Calculated properties

Q: What does ωB97M-V//ωB97X-D3(BJ) give for the gas-phase dissociative ionization e⁻ + Ru(allyl)I(CO)3 → RuI(CO)3⁺ + allyl + 2 e⁻ (remark: not checked against measurements)?
A: The thermochemical threshold energy at 0 K is 10.47 eV.

Q: What does HSE06 ΔSCF on r²SCAN+rVV10 geometries give for a C atom (bonded to 2 H and 2 C; C-C 1.50 to 1.52 Å) of gaseous (1,5-cyclooctadiene)(ethylcyclopentadienyl)iridium (Ir(EtCp)(cod)) (isolated molecule) (remark: its lab check passed, but lacked some of these elements)?
A: The core-level C 1s binding energy (from the vacuum level, calibrated to one measured line) is 290.67 eV and the core-level C 1s binding-energy shift (relative to C bonded to 4 H in gaseous CH4) is -0.17 eV.

Q: What does LDA give for P42/nmc-phase ZrO₂ whose cation sites are 3.12% Ta and whose anion sites are 1.56% N (stress-free, one quasi-random Zr31TaO63N cell) (remark: the same calculation in r2SCAN+rVV10 missed its lab check)?
A: The energy relative to the polar Pca21 phase is 14.1 meV per formula unit.

Q: What does HSE06 on r²SCAN geometries give for a Ga atom (neighbours O at 1.82, 1.86 and 1.91 Å; H at 1.57 Å; nearest metal Ga at 3.12 Å; 1.57 Å from the defect) at an O vacancy holding one H (charge +1; as H on metal; the missing O was bonded to 1 In, 1 Ga and 2 Zn; nearest metals Ga at 1.9 Å, Zn at 2.4 Å, Zn at 2.5 Å, In at 2.8 Å and Ga at 3.3 Å) in a-InGaZnO₄ obtained at a quenching rate of 270 K ps⁻¹ (remark: such values missed their lab check; a learned potential made the glass)?
A: The quadrupole coupling C_Q of ⁷¹Ga is 23.3 MHz and the field-gradient asymmetry η is 0.78.

Task: estimate the HSE06 on r²SCAN+rVV10 geometries result for a rutile TiO₂/SiO₂ (101) superlattice (2 and 2 cation planes in turn, stress-free, space group P21/c) (remark: not checked against measurements).
Answer: calculated band gap 3.55 eV

Q: What does PBE0-D3(BJ) give for the gas-phase reaction Si(OMe)3(OtBu) → Si(OH)(OMe)3 + Me2C=CH2?
A: The magnitude of the transition state's imaginary frequency is 1290 cm-1, the C-H distance in the transition state (breaking bond) is 1.235 Å, the O-C distance in the transition state (breaking bond) is 2.242 Å and the O-H distance in the transition state (forming bond) is 1.452 Å.

Task: estimate the transition-state theory on rev-vdW-DF2//r²SCAN+rVV10 (no better than guessing on published processes) result for the initial uptake of tetrakis(tert-butoxo)hafnium with no inhibitor on bare Cu(111) as against amorphous Ta₂O₅ with 4.7 × 10¹⁴ OH/cm² (precursor at 10 Pa) (remark: this method missed its lab check on sticking probabilities; first steps on ideal surfaces, not a film's selectivity; one patch of a glass that a learned potential made; the slab has a lower form; this approach missed its lab check on selectivity; uptake on Ta2O5 may be too high).
Answer: log10 of the uptake rate on Cu(111) over that on Ta2O5 (150 °C) -5.1

Q: What does r²SCAN+rVV10 on rescaled rev-vdW-DF2 geometries give for outward diffusion of H at the Pd(111) surface (1.7 H atoms/nm², from its most stable site 2.15 to 4.3 Å deep to that up to 2.15 Å deep)?
A: The overall barrier (without zero-point energy) is 0.16 eV.

Q: What does r2SCAN give for the Heᵢ defect in Ge (in the lowest form on its migration path) (remark: this method missed its lab check)?
A: The isotropic principal value of the elastic dipole (positive if it expands the crystal) (charge 0) is 2.1 eV.

Q: What does LAK on r²SCAN geometries give for an O atom (bonded to 2 In and 3 Zn at 1.96 to 2.37 Å) in amorphous 5:1:3 indium-gallium-zinc oxide (defect-free, quenched sample 2) (remark: such values missed their lab check; a learned potential made the glass)?
A: The quadrupole coupling C_Q of ¹⁷O is 1.28 MHz.

Task: estimate the rev-vdW-DF2//r²SCAN+rVV10 result for the reaction Zr(NH3)* + 4 F* → Zr vacancy + ZrF4(NH3)(g) at a top Zr atom (originally bonded to 6 F) on β-phase ZrF₄(1̄11) (1.80 nm² cell) (remark: not checked against measurements; a state may be metastable).
Answer: desorption energy of the etch product 2.18 eV

Q: What does HSE06 on r²SCAN+rVV10 geometries give for a 5-layer stack of BN in Ab Ba Ac Ca Ac stacking (sites lettered from the bottom, anions in capitals) (remark: not checked against measurements)?
A: The conduction band minimum relative to the vacuum above (at M) is -1.035 eV, the share of the conduction band minimum on layer 1 from the bottom is 3 %, the share of the conduction band minimum on layer 2 from the bottom is 15 %, the share of the conduction band minimum on layer 3 from the bottom is 32 %, the share of the conduction band minimum on layer 4 from the bottom is 39 % and the share of the conduction band minimum on layer 5 from the bottom is 12 %.